DFT results

At the MACE-MPA-0 (machine-learned potential) level, hafnium disilicide (space group Fm$\bar{3}$m) shows a relative energy E$_{rel}$ (reference: Fddd structure) of 704.1 meV/atom.
At the r2SCAN level, stannic oxide (space group P6$_{2}$22) shows a relative energy E$_{rel}$ (reference: Fddd structure) of 1.95 meV/atom.